First-principles data

Compound; Symmetry; System; Theory; Remark; ΔHf [eV atom⁻¹]
Cd4SSe2Te; P-4m2; -; HSE06; -; -0.69
BaW2O4; I41/amd; -; PBEsol; -; -1.56
IrCo2PdGa4; C2/m; C2/m order; SevenNet-0 (machine-learned potential); -; -0.36
In₅GaAlAs₇; R3m; -; PET-MAD-S 1.6 (machine-learned potential); -; -0.13
YWN₃; Pmc2₁; -; WC; doubtful: it includes the strain energy of another functional's geometry; -1.34
TiNbCo₆; Fm-3m; -; TPSS; -; -0.19
NiSb₂Se₆; C2/m; -; r²SCAN+rVV10; -; -0.11
NbSnS4; C2/m; -; r²SCAN+D3(BJ); -; -0.84